First-principles data

Within DFT-r2SCAN, Sr2NiO4 (strontium nickel oxide) [I4/mmm] (ferromagnetic (110) planes stacked antiferromagnetically) (remark: doubtful: it includes the strain energy of another functional's geometry) is found to have an energy with respect to the ferromagnetically initialized state of 37.26 meV per Ni atom.

Within DFT-PBEsol, NiNbGe2 [P4/nmm] (no spin) is found to have an energy with respect to the ferromagnetically initialized state of 5.04 meV per Ni atom.

intermetallic Pt7Ni2 [P-31m] (ferromagnetic (11-20) planes stacked antiferromagnetically) was studied in MS-PBEl (remark: doubtful: it includes the strain energy of another functional's geometry), where its energy with respect to the ferromagnetically initialized state equals -5.32 meV per Ni atom.

intermetallic Ni6AgAu [P4/mmm] (non-spin-polarized) was studied in rVV10+SOC (remark: doubtful: it includes the strain energy of another functional's geometry), where its energy with respect to the ferromagnetically initialized state equals 32.24 meV per Ni atom.

intermetallic Pt4Ni3Sn [I4/mmm] (non-spin-polarized) was studied in HISS (remark: doubtful: it includes the strain energy of another functional's geometry), where its energy with respect to the ferromagnetically initialized state equals 826.4 meV per Ni atom.

Within mBEEF, intermetallic PdNi [Cmcm] (ferromagnetic (001) planes stacked antiferromagnetically) (remark: doubtful: it includes the strain energy of another functional's geometry) is found to have an energy with respect to the ferromagnetically initialized state of -104.5 meV per Ni atom.

HfTaNb2Ni4Si8 [I4mm] (ferromagnetic (110) planes stacked antiferromagnetically) was studied in DFT-r2SCAN (remark: doubtful: it includes the strain energy of another functional's geometry), where its energy with respect to the ferromagnetically initialized state equals 31.49 meV per Ni atom.

Within BLYP, NiIn2O4 [Fd-3m] (no spin) (remark: doubtful: it includes the strain energy of another functional's geometry) is found to have an energy with respect to the ferromagnetically initialized state of 656.6 meV per Ni atom.

Within B3LYP, Sn2NiF6 (tin nickel fluoride) [P-3] (ferromagnetic (10-10) planes stacked antiferromagnetically) (remark: doubtful: it includes the strain energy of another functional's geometry) is found to have an energy with respect to the ferromagnetically initialized state of 4.22 meV per Ni atom.

Within DFT-PBEsol, Rb2LiNiF6 [Fm-3m] (no spin) is found to have an energy with respect to the ferromagnetically initialized state of 217.6 meV per Ni atom.

intermetallic Ni3In [Pm-3m] (ferromagnetic (111) planes stacked antiferromagnetically) was studied in TM (remark: doubtful: it includes the strain energy of another functional's geometry), where its energy with respect to the ferromagnetically initialized state equals 13.56 meV per Ni atom.

Within optB86b-vdW+SOC, intermetallic Pt4NiAg [P4/mmm] (ferromagnetic (110) planes stacked antiferromagnetically) (remark: doubtful: it includes the strain energy of another functional's geometry) is found to have an energy with respect to the ferromagnetically initialized state of 29.46 meV per Ni atom.

intermetallic PtNi8 [I4/mmm] (non-spin-polarized) was studied in DFT-HSE06 (remark: doubtful: it includes the strain energy of another functional's geometry), where its energy with respect to the ferromagnetically initialized state equals 413.6 meV per Ni atom.

Sr2NiO2Cl2 [I4/mmm] (non-spin-polarized) was studied in DFT (LDA) (remark: doubtful: it includes the strain energy of another functional's geometry), where its energy with respect to the ferromagnetically initialized state equals 23.93 meV per Ni atom.

Within DFT-HSE06, CsRbCdNiF6 [F-43m] (non-spin-polarized) (remark: doubtful: it includes the strain energy of another functional's geometry) is found to have an energy with respect to the ferromagnetically initialized state of 3238 meV per Ni atom.

Within MS-B86bl, Rb3NiO2 (rubidium nickel oxide) [P42/mnm] (ferromagnetic (001) planes stacked antiferromagnetically) (remark: doubtful: it includes the strain energy of another functional's geometry) is found to have an energy with respect to the ferromagnetically initialized state of 5.20 meV per Ni atom.